r²SCAN+rVV10 gives Ga₄SnSb₂Te (No. 121) (remark: doubtful: it includes the strain energy of another functional's geometry) a formation enthalpy of -0.18 eV per atom.